DFT results

Cs4RhAgC4 (space group P-3m1) | GGA-PBEsol (remark: doubtful) | hole mass (harmonic mean over directions) 1.288 m_e